[one-shot HSE06 on r²SCAN+rVV10 orbitals and geometries] free-standing (1̄11) slab of monoclinic (P21/c) HfO₂ with 3 cation layers, relaxed in-plane lattice parameters, as-cut surface areas, clean surfaces (remark: not checked against measurements): surface energy (mean of both faces) = 1.09 J/m², energy relative to the bulk monoclinic (P21/c) phase = 492.5 meV per cation
[one-shot HSE06 on r²SCAN+rVV10 orbitals and geometries] unsupported 6-cation-layer (001) slab cleaved from ferroelectric o-ZrO₂ (Pca21), spontaneous polarization along c, positive termination gains 1 Cl⁻ and negative termination gains 1 H⁺, both per 27 Å² (remark: not checked against measurements): surface energy (mean of both faces, relative to the crystal and free HCl at 0 K) = 1.05 J/m², energy relative to the bulk monoclinic (P21/c) phase and free HCl at 0 K = 354.3 meV per cation, energy of the crystal that it was cut from relative to the bulk monoclinic (P21/c) phase = 62.4 meV per cation